Computed values

According to DFT-LDA, a (110)-oriented surface of HfNb2Mo (space group P4/mmm, no. 123) (9.1 Å thick layer) has a DOS within ~0.2 eV of EF of 1.010 states/eV per atom.
At the r²SCAN level, the neutral N vacancy (next to 3 Al and 1 Y) in YGaAl6N8 (space group P-42m, no. 111) (relative to the pure elements, supercell of 32 atoms) shows a defect formation energy of 4.81 eV.